{"formula": "ordered Hg0.5Zn0.5Te", "sg": "P-4m2", "case": "Zn-site In, 12.5% In-doped", "xc": "DFT (LDA)", "computed gap between filled and empty levels [eV]": 0.000}
{"formula": "4H-Ge", "case": "neutral Ge vacancy (site 1 of 2), 32-atom supercell", "xc": "MS2", "computed gap between filled and empty levels [eV]": 0.000}
{"formula": "ordered Ge0.875Sn0.125", "sg": "P3m1", "case": "Sn-site P, 1 of 4 replaced", "xc": "DFT-PBE", "computed gap between filled and empty levels [eV]": 0.000}
{"formula": "indium arsenide (InAs)", "sg": "Imm2", "case": "As-site Se, +3% biaxial strain in the (110) plane, 1/16 doping", "xc": "DFT-PBE", "computed gap between filled and empty levels [eV]": 0.000}
{"formula": "SnGeSi", "sg": "P3m1", "case": "Si-site P (site 2 of 4), 1 of 12 replaced", "xc": "DFT-PBEsol", "computed gap between filled and empty levels [eV]": 0.000}
{"formula": "gallium antimonide (GaSb)", "case": "Ga-site Sn, 6.25% Sn-doped", "xc": "DFT-PBE", "computed gap between filled and empty levels [eV]": 0.000}
{"formula": "HfSeTe", "case": "two-dimensional (2D) nanosheet", "xc": "DFT-HSE06", "computed gap between filled and empty levels [eV]": 0.166}
{"formula": "ordered InAs0.75P0.25", "sg": "P-42m", "case": "P-site Se, +1.6% biaxial strain in the (001) plane, 1/4 doping", "xc": "DFT-r2SCAN", "computed gap between filled and empty levels [eV]": 0.000}
{"formula": "Zn5MgS4Te2", "sg": "P3m1", "case": "S-site N (site 1 of 4), 25% N-doped", "xc": "HSE06+D3(BJ)", "remark": "doubtful: the moment doesn't fit the electron count, so bands are partly filled on this k-mesh", "computed gap between filled and empty levels [eV]": 0.000, "net spin moment of the cell [μB]": 0.750, "largest spin moment on one atom [μB]": 0.466}
{"formula": "Li3SbTe4", "sg": "P-43m", "case": "Te-site P, 1 of 16 replaced", "xc": "DFT-HSE06", "computed gap between filled and empty levels [eV]": 1.001, "net spin moment of the cell [μB]": 1, "largest spin moment on one atom [μB]": 0.320}
{"formula": "GeSb2S2Te2", "sg": "R3m", "case": "Sn substituting for Ge, 1 in 4", "xc": "DFT (LDA)", "computed gap between filled and empty levels [eV]": 0.000}
{"formula": "MoWS2Se2", "sg": "P3m1", "case": "neutral vacant W site (next to 6 Se), 36-atom supercell", "xc": "PBE+D3(BJ)", "computed gap between filled and empty levels [eV]": 0.000}
{"formula": "Pb2Li6NaKO8", "sg": "P1", "case": "neutral vacant Pb site (site 1 of 2), 36-atom supercell", "xc": "DFT-PBEsol", "computed gap between filled and empty levels [eV]": 0.000}
{"formula": "Mg3CdZn2O6", "sg": "P3m1", "case": "N substituting for O (site 2 of 6), 16.7% N", "xc": "DFT-PBE", "remark": "doubtful: the moment doesn't fit the electron count, so bands are partly filled on this k-mesh", "computed gap between filled and empty levels [eV]": 0.000}
{"formula": "scandium aluminum nitride (Sc2AlN3)", "sg": "C2/m", "case": "neutral vacant N site (site 2 of 4), 24-atom supercell", "xc": "RPBE", "computed gap between filled and empty levels [eV]": 0.000}
{"formula": "gallium selenide (GaSe)", "case": "Ga-site Hg in a sheet, biaxial strain ε∥ = -1%, Hg doping level 12.5%", "xc": "HSEsol", "computed gap between filled and empty levels [eV]": 0.000}
{"formula": "Te5Se4", "sg": "P1", "case": "Se-site Sb (site 2 of 4), 1 of 16 replaced", "xc": "DFT-r2SCAN", "remark": "doubtful", "computed gap between filled and empty levels [eV]": 0.000}
{"formula": "PtSn2S2Se4", "sg": "Cm", "case": "S-site P (next to 2 Pt and 1 Sn), 1 of 6 replaced", "xc": "PBE+D3(BJ)", "computed gap between filled and empty levels [eV]": 0.000}
{"formula": "Li4Mg2SiSn", "sg": "Cmm2", "xc": "PBE+D3(BJ)", "computed gap between filled and empty levels [eV]": 0.000}
{"formula": "ZnHgSSe", "sg": "P3m1", "case": "Se-site P (site 2 of 3), 1 of 9 replaced", "xc": "DFT-PBEsol", "computed gap between filled and empty levels [eV]": 0.000}
{"formula": "InGaS3", "sg": "R3c", "case": "neutral Ga vacancy, 40-atom cell", "xc": "DFT-r2SCAN", "computed gap between filled and empty levels [eV]": 0.000}
{"formula": "Pt4TeS3Se4", "sg": "P3", "xc": "DFT-HSE06", "remark": "doubtful: the k-mesh, or the interpolation on it, may be too coarse", "computed gap between filled and empty levels [eV]": 0.165}
{"formula": "indium gallium aluminum arsenide (In3Ga2AlAs6)", "sg": "P-4m2", "case": "As-site Ge (site 2 of 3), 1 of 12 replaced", "xc": "revPBE+D3(BJ)", "computed gap between filled and empty levels [eV]": 0.000}
{"formula": "ordered Ge1.5Si1.5N4", "sg": "P-6", "case": "N-site C (next to 3 Si), 1 of 16 replaced", "xc": "HSE06@PBE", "computed gap between filled and empty levels [eV]": 1.861, "net spin moment of the cell [μB]": 1, "largest spin moment on one atom [μB]": 0.230}